{"formula": "B6 Zr5", "sg": "Cmmm", "xc": "r2SCAN", "plasma frequency [eV]": 3.63, "rms Fermi velocity [×10⁵ m/s]": 3.94, "resistivity times mean free path [×10⁻¹⁶ Ω m²]": 16.8, "lowest plasma frequency [eV]": 1.68, "highest plasma frequency [eV]": 5.40, "resistivity times mean free path along best axis [×10⁻¹⁶ Ω m²]": 8.12}
{"formula": "Y4CN", "sg": "Imma", "xc": "r2SCAN", "plasma frequency [eV]": 2.08, "rms Fermi velocity [×10⁵ m/s]": 2.63, "resistivity times mean free path [×10⁻¹⁶ Ω m²]": 31.1, "lowest plasma frequency [eV]": 1.70, "highest plasma frequency [eV]": 2.35, "resistivity times mean free path along best axis [×10⁻¹⁶ Ω m²]": 25.4}
{"formula": "Al1 La1 Sr1", "sg": "Cmcm", "xc": "r2SCAN", "plasma frequency [eV]": 1.47, "rms Fermi velocity [×10⁵ m/s]": 2.05, "resistivity times mean free path [×10⁻¹⁶ Ω m²]": 52.6, "lowest plasma frequency [eV]": 1.35, "highest plasma frequency [eV]": 1.66, "resistivity times mean free path along best axis [×10⁻¹⁶ Ω m²]": 41.5}
{"formula": "Co1 Sn1", "sg": "P6/mmm", "xc": "r2SCAN", "plasma frequency [eV]": 2.75, "rms Fermi velocity [×10⁵ m/s]": 3.15, "resistivity times mean free path [×10⁻¹⁶ Ω m²]": 23.4, "lowest plasma frequency [eV]": 2.49, "highest plasma frequency [eV]": 3.21, "resistivity times mean free path along best axis [×10⁻¹⁶ Ω m²]": 19.4}
{"formula": "TiV2Ru3", "sg": "P4/mmm", "xc": "r2SCAN", "plasma frequency [eV]": 3.79, "rms Fermi velocity [×10⁵ m/s]": 3.23, "resistivity times mean free path [×10⁻¹⁶ Ω m²]": 13.3, "lowest plasma frequency [eV]": 3.23, "highest plasma frequency [eV]": 4.03, "resistivity times mean free path along best axis [×10⁻¹⁶ Ω m²]": 11.4}
{"formula": "Ag2 Ba1 Ca2", "sg": "I4/mmm", "xc": "r2SCAN", "plasma frequency [eV]": 2.91, "rms Fermi velocity [×10⁵ m/s]": 4.74, "resistivity times mean free path [×10⁻¹⁶ Ω m²]": 29.0, "lowest plasma frequency [eV]": 2.16, "highest plasma frequency [eV]": 3.22, "resistivity times mean free path along best axis [×10⁻¹⁶ Ω m²]": 23.8}
{"formula": "BiU2O2", "sg": "I4/mmm", "xc": "r2SCAN", "plasma frequency [eV]": 1.45, "rms Fermi velocity [×10⁵ m/s]": 1.56, "resistivity times mean free path [×10⁻¹⁶ Ω m²]": 40.4, "lowest plasma frequency [eV]": 1.01, "highest plasma frequency [eV]": 1.63, "resistivity times mean free path along best axis [×10⁻¹⁶ Ω m²]": 33.4}
{"formula": "Al1 Ba1", "sg": "R-3m", "xc": "r2SCAN+rVV10", "plasma frequency [eV]": 1.45, "rms Fermi velocity [×10⁵ m/s]": 2.92, "resistivity times mean free path [×10⁻¹⁶ Ω m²]": 71.9, "lowest plasma frequency [eV]": 1.37, "highest plasma frequency [eV]": 1.48, "resistivity times mean free path along best axis [×10⁻¹⁶ Ω m²]": 66.9}
{"formula": "B3 Co7 Tm2", "sg": "P6/mmm", "xc": "r2SCAN", "plasma frequency [eV]": 2.22, "rms Fermi velocity [×10⁵ m/s]": 2.39, "resistivity times mean free path [×10⁻¹⁶ Ω m²]": 27.7, "lowest plasma frequency [eV]": 1.87, "highest plasma frequency [eV]": 2.80, "resistivity times mean free path along best axis [×10⁻¹⁶ Ω m²]": 22.7}
{"formula": "Ba4 Ge1 O1", "sg": "C2/c", "xc": "r2SCAN", "plasma frequency [eV]": 0.28, "rms Fermi velocity [×10⁵ m/s]": 1.34, "resistivity times mean free path [×10⁻¹⁶ Ω m²]": 939, "lowest plasma frequency [eV]": 0.17, "highest plasma frequency [eV]": 0.40, "resistivity times mean free path along best axis [×10⁻¹⁶ Ω m²]": 498}
{"formula": "BaSr2Ge", "sg": "Cmcm", "xc": "r2SCAN", "plasma frequency [eV]": 1.04, "rms Fermi velocity [×10⁵ m/s]": 2.64, "resistivity times mean free path [×10⁻¹⁶ Ω m²]": 129, "lowest plasma frequency [eV]": 0.69, "highest plasma frequency [eV]": 1.32, "resistivity times mean free path along best axis [×10⁻¹⁶ Ω m²]": 81.2}
{"formula": "CaLa2Ru", "sg": "R3m", "xc": "r2SCAN", "plasma frequency [eV]": 2.21, "rms Fermi velocity [×10⁵ m/s]": 3.39, "resistivity times mean free path [×10⁻¹⁶ Ω m²]": 35.5, "lowest plasma frequency [eV]": 2.16, "highest plasma frequency [eV]": 2.30, "resistivity times mean free path along best axis [×10⁻¹⁶ Ω m²]": 33.0}